DFT results

Q: What does PW91 give for Al3As2Sb [I-4m2, no. 119]?
A: The theoretical band gap is 1.11 eV.

Task: estimate the GGA-PBE result for cinnabar-type cadmium telluride.
Answer: shear modulus (Hill average) 16.23 GPa, Young's modulus (Hill average) 42.75 GPa, energy relative to the wurtzite structure 110.4 meV/atom, Poisson's ratio (Hill average) 0.317, longitudinal speed of sound in a polycrystal 3.115 km/s and transverse speed of sound in a polycrystal 1.613 km/s
In the lab, CdTe (F-43m) shows a shear modulus of 14.2 GPa. In the lab, CdTe (cubic, F-43m) shows a Young's modulus of 36.52 GPa. In the lab, CdTe (zincblende, F-43m) shows a Poisson's ratio of 0.41, a longitudinal speed of sound of 3.4 km/s (300 K) and a transverse speed of sound of 1.7 km/s (300 K).

Q: What does GGA-PBEsol give for 2H-aluminum phosphide?
A: The volume is 20.5 Å³/atom.

Q: What does GGA-PBEsol give for HfZr2TiN4 [Pmm2, no. 25] (biaxial ε_∥ = +1.5%, (001) plane)?
A: The density of states within about 0.2 eV of the Fermi level is 0.362 states/eV per atom, the energy relative to the unstrained cell is 7.961 meV/atom and the mean in-plane stress, positive in tension is 7.671 GPa.